First-principles data

crystal, space group, case, method, remark, result
hexagonal TaSiC2, P6_3mc, -, PET-MAD-S 1.6 (machine-learned potential), -, C44 83.58 GPa; ν (Hill average) 0.280
YSc3O6, R3, -, DFT-PBEsol, -, ΔHf -3.58 eV atom⁻¹
orthorhombic ZrGeTe4, Cmc2_1, "(110) face, 11.5 Å film", DFT-PBE, -, E_vac − E_VBM 4.72 eV
Pt3TeSe5, P3m1, "P substituting for Se (site 3 of 5), 20% P", DFT (LDA), "doubtful: the average over energy may be far from the value at the Fermi level itself, and can even change the other way", N(E) within ~0.4 eV of EF 0.320 states/eV per atom
GaAl2BN4, Pm, "neutral N vacancy (next to 4 Al), 32-atom cell, from the pure elements", DFT (LDA), doubtful: it includes the strain energy of another functional's geometry, ΔEf 5.93 eV
Sc3In2N5, C2/m, -, MACE-MPA-0+D3(BJ) (machine-learned potential), -, ΔHf -1.20 eV atom⁻¹
trigonal Ba3Sr2Ta2Nb2O15, P3m1, -, vdW-DF, doubtful: it includes the strain energy of another functional's geometry, ΔH_mix relative to Ba5Ta2Nb2O15 (P-3m1) and Sr5Ta2Nb2O15 (P-3m1) 9.688 meV per atom
tetragonal CoNi2Cu, P4mm, -, EAM (force field), -, C44 109.8 GPa; ν (Hill average) 0.301; isotropic aggregate VP 5.436 km s⁻¹; polycrystalline transverse sound velocity 2.899 km s⁻¹; Debye temperature ΘD from the average sound velocity 431.4 K
GeSc2Te4, I-4m2, "(100) surface, 8.9 Å film", DFT-PBE, -, E_vac − E_VBM 4.76 eV
trigonal AlCu2InO4, P-3m1, -, DFT-PBE, -, ΔHf -1.48 eV atom⁻¹
tetragonal Al2PAs, P-4m2, -, DFT-PBE, -, a-axis lattice constant 3.978 Å; lattice constant c 11.23 Å
orthorhombic Fe2PtPd, Pmmm, "(110) face, 8.8 Å film", DFT-PBE, -, work function φ 4.86 eV
Sc2TaNbO8, Immm, "(001) surface, 6.8 Å film", MACE-MPA-0+D3(BJ) (machine-learned potential), -, γ_surf 0.71 J m-2
monoclinic TiGeSi, C2/c, "(001) face, 8.6 Å film", DFT (r2SCAN), -, N(E) within ~0.2 eV of EF 0.605 states/eV per atom
Nb6AlSn, Pm-3, -, PET-OMat-S (machine-learned potential), doubtful: the cell and its end members may not have kept one structure, ΔH_mix relative to Nb3Al (Pm-3n) and Nb3Sn (Pm-3n) 4.968 meV per atom
BiCuSeO, P4/nmm, "As substituting for Se, 1 in 8", DFT (LDA), -, calculated gap between the highest occupied and lowest unoccupied levels 0.000 eV